We ran vdW-DF-cx on rhombohedral Ir4Sb4Se3S [R3, rhombohedral] (remark: doubtful: it includes the strain energy of another functional's geometry) and found that its enthalpy of mixing ΔH_mix from the P213 end members IrSbSe and IrSbS is 8.677 meV/atom.